Calculated properties

TaSc6O12 (space group R-3, #148)
functional: DFT (r2SCAN)
formation energy per atom: -3.57 eV/atom

AgRh4Sr2Sb3 (space group P-4m2, #115)
functional: DFT (r2SCAN)
number of electrons in occupied 5p states per Sb atom: 3.6
occupied Sb 5p band centre relative to EF: -3.74 eV

PoS2 (space group C2/m)
functional: r²SCAN+rVV10 shifted to the HSE06 gap
RI (long-wavelength limit): 3.46
ion-clamped dielectric constant: 11.9
n at 589 nm: 4.60
Δn(λ → ∞): 1.029
birefringence Δn at 589 nm: 1.821
threshold energy for direct absorption of 1 per micrometer: 2.17 eV

BaIn2As2 (space group P2/m)
functional: r²SCAN+rVV10
46 component of the elastic stiffness tensor in Voigt notation: 4.4 GPa

MgInGaF6 (space group P312)
functional: DFT (r2SCAN)
electron effective mass m*: 0.80 m0

Li5Ca9B7O21F2 (space group P1, #1)
functional: DFT (r2SCAN)
average Bader charge of Li: 0.90 e
average Bader charge of Ca: 1.62 e
average Bader charge of B: 2.40 e
average Bader charge of O: -1.62 e
average Bader charge of F: -0.89 e

Zn3IrCa2 (space group P63/mmc, #194)
functional: DFT (r2SCAN)
unscreened free-electron (Drude) plasma energy: 4.22 eV
lowest bare plasma energy over all polarisations: 4.05 eV
lowest plasmon energy: 5.06 eV
plasmonic FOM (−Re ε/Im ε) at 633 nm: 0.59
solar absorptance of an opaque sample: 38 %
visible light transmittance of a 10 nm film: 34 %

FeNi2Zn (space group I4/mmm)
functional: DFT (r2SCAN)
remark: metallic, and in good metals electrons carry most of the heat
Pugh's ratio B/G: 2.30
compressional wave velocity: 5.77 km/s
shear wave velocity: 3.03 km/s
mean sound velocity vm: 3.38 km/s
characteristic Debye temperature Θ: 447 K
κL,min: 1.3 W m-1 K-1

GaCuPt2Y (space group I-4m2, #119)
functional: DFT (r2SCAN)
Y-4d N(EF) per eV per Y atom: 0.49
Pt-5d N(EF) per eV per Pt atom: 0.20
Cu-3d N(EF) per eV per Cu atom: 0.13
Ga-4s N(EF) per eV per Ga atom: 0.086
Ga-4p N(EF) per eV per Ga atom: 0.43

Ir3CoCa2Ge4 (space group P-4m2, #115)
functional: DFT (r2SCAN)
Co-projected spin moment magnitude from a calculation with spin-orbit coupling: 0.71 Bohr magnetons

Sr2Pd4AuGe3 (space group P-4m2)
functional: DFT (r2SCAN)
formation energy per atom: -0.67 eV/atom

Pu3YCs2O12 (space group C2/m, #12)
functional: r²SCAN shifted to the HSE06 gap
refractive index at 589 nm in a direction 26° from the a axis: 2.15
index of refraction at 589 nm for light polarized 58° from the c-axis: 2.31
b-axis refractive index at 589 nm: 2.70

Ta3TeI7 (space group P63mc, #186)
functional: r²SCAN+rVV10
energy above hull (E_hull): 0.0 meV atom⁻¹
atomisation energy per atom: 3.98 eV/atom
density: 7.34 g/cm3
spin-orbit-corrected formation energy per atom: -0.538 eV/atom

Au4CeSi2 (space group Cmmm, #65)
functional: DFT (r2SCAN)
DOS at the Fermi level (SOC included): 0.39 per eV per atom

Zn2TeO3Br2 (space group Pccn, #56)
functional: r²SCAN+SOC
spin splitting of the valence band: 0.00 meV
valence-band linear Rashba/Dresselhaus spin-splitting coefficient: 0.00 eV Å
spin splitting of the conduction band: 0.00 meV
linear spin-splitting coefficient of the conduction band: 0.00 eV Å

MgHgP2O7 (space group P-1)
functional: DFT (r2SCAN)
zz component of the Mg electric-field-gradient tensor in its principal axis system: 0.49 ×10²¹ V/m²
Mg quadrupolar asymmetry parameter ηQ: 0.48
absolute value of eQV_zz/h at the magnesium nucleus: 2.37 MHz
frequency of the uppermost Mg NQR line: 0.681 MHz